Computed values

Calculations on anti-CdCl2-type cesium oxide (at 3 GPa) with DFT (LDA) yield an electron band mass of 0.32 m0.

Calculations on hcp cadmium with DFT-PBE (remark: doubtful) yield a density of states N(E) averaged over approximately EF ± 0.2 eV of 0.224 states/eV per atom.

Calculations on ordered Mg0.75Cd0.25Te (space group P-43m, no. 215) with DFT-PBEsol yield a volume of 33.6 A^3/atom.

With LAK, we obtain for YGaN2 (space group P-4m2, no. 115) a heat of formation of -0.98 eV per atom.